DFT results

According to r2SCAN, FeAl (space group P21/m) has a density of states at the Fermi level of 0.53 per eV per atom.

At the r2SCAN level, S7Sc2Y3 (space group C2/m, #12) shows a ratio of absorption cross-section to particle volume for a small sphere suspended in water at wavelengths of 400 to 700 nm of 1.6 μm²/μm³ and a ratio of absorption cross-section to particle volume for a small sphere suspended in water at wavelengths of 700 to 1350 nm of 8.5 μm²/μm³.

At the r²SCAN+rVV10 level, KLuTe2 (space group R-3m, #166) shows a splitting of the top two valence bands of 0.00 eV.

According to r2SCAN, Ga12PdSc4 (space group Im-3m, #229) has a bare conduction-electron plasma energy E_p of 3.46 eV, a first (lowest) plasmon energy of 14.64 eV, a plasmonic FOM (−Re ε/Im ε) at 633 nm of 0.16, a solar energy absorption of an opaque layer of 35 %, a luminous transmittance of a 10 nm thick film of 18 % and an average imaginary part of the interband relative permittivity (800–2500 nm) of 59.

At the r2SCAN level, MgN5Zr4 (space group I4/m, #87) shows a modulus of rigidity of 168 GPa, a Young's modulus of 409 GPa, a Poisson's ratio (μ) of 0.22, a theoretical density of 6.49 g/cc, an incompressibility K of 243 GPa and a universal anisotropic index of 0.07.

According to r²SCAN+rVV10, C8H18Cl3O5Pr (space group P-1) has a heat of formation of -0.7 eV atom⁻¹.

According to r2SCAN, Cu2NiPSe4 (space group P1, #1) has a density of states at the Fermi level of 0.12 per eV per atom.

According to r2SCAN, 193Ir Mössbauer spectroscopy of IrSi64 (space group P-43m, #215) has an isomer shift (IS) at the Ir site relative to Ir metal of -1.73 mm/s and an iridium quadrupole splitting Δ of 0.00 mm/s.

According to r2SCAN, FLaMoO4 (space group C2/m, #12) has a B/G ratio of 3.84, a compressional wave velocity of 4.59 km/s, a transverse acoustic velocity of 2.02 km/s, an average sound velocity of 2.28 km/s, a θ_D of 256 K and a κ_ph,min of 0.68 W/m·K.

According to r2SCAN, FePd4Pt3 (space group Pmmn, #59) has a first-neighbor distance r(Pt–Pt) of 2.69 Å, a nearest-neighbour Fe–Pt distance of 2.70 Å, a nearest-neighbour Fe–Pd distance of 2.74 Å, a nearest-neighbour Pd–Pt distance of 2.74 Å and a first-neighbor distance r(Pd–Pd) of 2.75 Å.

At the r²SCAN+rVV10 level, K2Se4SnZr (space group P2/m, #10) shows a K_0 of 40 GPa.

According to r2SCAN, MoTaTi2 (space group F-43m, #216) has an avg. Bader vol. (Ti) of 11.8 Å^3, an avg. Bader vol. (Ta) of 20.7 Å^3 and an avg. Bader vol. (Mo) of 23.2 Å^3.

According to r2SCAN, Mg3RhSr (space group Pm-3m, #221) has an imaginary part of the interband dielectric function at 3 eV of 12 and an imaginary part of the interband dielectric function at 5 eV of 3.3.

At the r2SCAN level, C4Gd4Ni13 (space group Cmmm, #65) shows a K_0 of 167 GPa.

According to r2SCAN, Ge2LaMgPd (space group I-4m2, #119) has an imaginary part of the interband dielectric function at 3 eV of 13 and an imaginary part of the interband dielectric function at 5 eV of 9.8.

At the r²SCAN+U level, GdO5Ti2 (space group Pbam, #55) shows a Bader partial charge averaged over Gd sites of 2.21 e, a Bader partial charge averaged over Ti sites of 2.19 e and a Bader partial charge averaged over O sites of -1.32 e.

According to r2SCAN, Cr2PtRh (space group Pmm2, #25) has a calculated energy band gap of 0.0 eV.

According to r2SCAN, AgGa5In (space group P4/mmm, #123) has a modulus of rigidity of 6.5 GPa, a Young's modulus of 18.8 GPa, a Poisson's ratio (μ) of 0.44, a theoretical density of 6.88 g/cc, an incompressibility K of 54.6 GPa and a universal anisotropic index of 2.8.

According to r²SCAN+rVV10, Ac2CdN2Br2 (space group C2/m) has a heat of formation of -1.6 eV atom⁻¹.

According to r2SCAN, CaMgPb (space group Pnma, #62) has a Bader partial charge averaged over Ca sites of 1.36 e, a Bader partial charge averaged over Mg sites of 1.40 e and a Bader partial charge averaged over Pb sites of -2.76 e.

At the r2SCAN level, BIr2Si2Sr2 (space group C2/m, #12) shows a wavelength of the reflectance dip of 480 nm and a reflectance at the dip of 35 %.

According to r2SCAN, BaAuGe (space group P213) has a C11 of 75.3 GPa, a C12 of 47.0 GPa and a C44 of 25.8 GPa.

At the r2SCAN level, HfZrCo2 (space group P4/mmm) shows a calculated band gap including spin-orbit coupling of 0.00 eV.

According to r2SCAN, Ca2Ge4Ir3Ni (space group P-4m2, #115) has a calcium 3d density of states at the Fermi energy per eV per calcium atom of 0.40, a nickel 3d density of states at the Fermi energy per eV per nickel atom of 0.60, an iridium 5d density of states at the Fermi energy per eV per iridium atom of 0.60, a germanium 4s density of states at the Fermi energy per eV per germanium atom of 0.050 and a germanium 4p density of states at the Fermi energy per eV per germanium atom of 0.42.

At the r²SCAN+U level, Co3F8Rb2 (space group C2/m, #12) shows a nearest-neighbour Co–F distance of 2.02 Å and a nearest-neighbour Rb–F distance of 2.69 Å.

At the r2SCAN level, AsHf6Sn2 (space group P-62m, #189) shows a ρλ along the worst axis of 85.3 ×10⁻¹⁶ Ω m².

At the r2SCAN level, N8Ti7V (space group Fm-3m, #225) shows a bare conduction-electron plasma energy E_p of 4.97 eV, a first (lowest) plasmon energy of 2.79 eV, a width of the transparency window above the plasmon of 0.00 eV, a plasmonic FOM (−Re ε/Im ε) at 633 nm of 1.7, a solar energy absorption of an opaque layer of 30 % and a luminous transmittance of a 10 nm thick film of 58 %.

At the r2SCAN level, ScPtAuIn (space group F-43m) shows a K_0 of 136 GPa.

At the r2SCAN level, CoSi2Y (space group Cmcm, #63) shows a wavelength of the reflectance dip of 580 nm and a reflectance at the dip of 38 %.

According to r²SCAN+U, F6GaV (space group R-3, #148) has an electron density-of-states effective mass of 28 m_0, an effective DOS N_c (T = 300 K) of 3.8e+21 cm^-3, a CB1–CB2 separation within the CBM spin channel of 1.54 eV, a separation between the spin-up and spin-down conduction band minima of 1.29 eV, a hole eff. mass of 21 m_0 and a density of states effective mass of holes of 18 m_0.

According to r²SCAN+rVV10, Sr6Sb3As (space group P21/c) has an E above hull of 61 meV atom⁻¹, a cohesive energy of 3.53 eV atom⁻¹, a theoretical density of 4.08 g/cc and a ΔH_f (incl. SOC) of -1.221 eV atom⁻¹.

According to r2SCAN, AsCa2Rh2 (space group C2/c, #15) has an electric field gradient V_zz at As of -4.60 ×10²¹ V/m², a η of the EFG at As of 0.32, a magnitude of C_Q(As) of 34.6 MHz and a highest-frequency As NQR line of 17.6 MHz.